Within DFT (LDA), hexagonal RbZnBi [P-6m2] is found to have a N(E) within ~0.2 eV of EF of 0.052 states/eV per atom. Within rev-vdW-DF2, hexagonal SnFe3Ge2 [P6/mmm] (-1.5% axial strain in the [11-20] direction) is found to have a N(E) within ~0.2 eV of EF of 1.086 states/eV per atom, a spin polarisation in the vicinity of the Fermi level of -46.58 % and a maximum site-projected spin moment of 1.435 μ_B. Within DFT-r2SCAN, Sr2Rh3Al [R-3m] (on the lattice of Ca2Rh3Al) is found to have a N(E) within ~0.2 eV of EF of 0.364 states/eV per atom, a directionally averaged bare plasma frequency of 4.096 eV, an intraband plasma energy for polarisation parallel to the basal plane of 4.003 eV, a free-carrier plasma energy in the c direction of 4.277 eV, a directionally averaged resistivity–mean free path product of 17.17 10⁻¹⁶ Ω m² and an in-plane ρ0 × λ (⊥ c) of 17.49 10⁻¹⁶ Ω m². Within r²SCAN+rVV10, tetragonal YZn2Ge [P4/mmm] (ε_biax = +2.4% in the (001) plane) is found to have a N(E) within ~0.2 eV of EF of 0.278 states/eV per atom and a mean Fermi velocity ⟨vF⟩ of 9.545 10⁵ m/s.